DFT results

| Crystal | Symmetry | System | Functional | Remark | Calculated electronic band gap [eV] | observed |
|---|---|---|---|---|---|---|
| rhombohedral perovskite KNbO3 | - | +1% axial strain in the [1-100] direction | r²SCAN | doubtful: the cells may differ in a second way, such as a distortion that only some of them made, so their differences needn't come from the stated change | 2.57 | - |
| AlFeB2O6 | R-3, No. 148 | - | HISS | not the ground state | 4.79 | - |
| HgBeZn2S2Se2 | P2 | - | evGW@r2SCAN | - | 2.43 | - |
| Ag2AuCoO4 | Pm, No. 6 | in the Na2AuCoO4 lattice | r2SCANh | doubtful | 1.98 | - |
| WP4 | C2/m, No. 12 | - | HSE | - | 0.00 | - |
| B2NAs | P-4m2, No. 115 | - | CAM-B3LYP | - | 3.87 | - |
| AuPt2Zn | I-4m2 | - | HSE | - | 0.00 | - |
| AuAlS2 | R-3m | - | GGA-PBEsol | - | 1.43 | - |
| Ge3HfO8 | C2/m | - | HSE | - | 3.96 | - |
| Ca2RhNiZn | Imm2, No. 44 | under 9 GPa | HSE | - | 0.00 | - |
| Ba3In4O9 | R32 | - | DD-r2SCANH | - | 4.04 | - |
| SnPb2Si | R3m, No. 160 | - | HISS | - | 0.00 | - |
| SrCa2CuN | P4/mmm, No. 123 | - | LDA | - | 0.00 | - |
| 4H-SiC | - | - | HSE | - | 3.22 | band gap 3.23 eV (4H, 300 K) |
| InAlSb2 | P-4m2, No. 115 | +1.6% biaxial strain parallel to (001) | HSE | - | 1.03 | - |
| MgYPt2 | P4/mmm | - | r²SCAN | - | 0.00 | - |
| Co4CuAgAl2 | Cmmm | +4.5% biaxial strain in the (001) plane | HISS | - | 0.00 | - |
| CsKBrI | R3m | +2% uniaxial strain along [0001], other dimensions held | MS2 | - | 4.41 | - |
| HgBe4S5 | I-4m2 | -2% uniaxial strain along [110] | GGA-PBEsol | - | 2.03 | - |
| Hg3S2Te | P63mc, No. 186 | - | LDA | - | 0.00 | - |
| Ba2H2BrI | P4mm, No. 99 | - | HSE | - | 4.00 | - |
| MgSn2Te3 | P-3m1, No. 164 | - | TPSS | - | 0.00 | - |
| KBeAs | P-6m2, No. 187 | - | HSE | - | 1.70 | - |
| AlIn2GaO6 | P-6m2, No. 187 | - | WC | - | 1.82 | - |
| SrAgGa3 | Fmm2, No. 42 | - | HISS | - | 0.00 | - |
| K2GeAs2 | Ibam, No. 72 | - | GW (G₀W₀@r2SCAN) | - | 1.95 | - |
| InAl3Sb2As2 | Cm, No. 8 | +1.6% biaxial strain parallel to (010) | r2SCANh | - | 0.59 | - |
| Sn2Bi2S5 | Cm, No. 8 | - | HSE | - | 0.44 | - |
| In2Al2NP3 | Pmm2, No. 25 | +3% axial strain along [010] at fixed cross-section | HISS | - | 1.07 | - |
| BaMgSe2 | Cmcm, No. 63 | - | DD-RSH-CAM | - | 3.34 | - |
| Ruddlesden-Popper K3Zn2F7 | - | - | r2SCAN+D3(BJ)-ATM | - | 4.94 | - |
| Ba2CaO3 | Immm, No. 71 | - | DD-r2SCANH | - | 4.35 | - |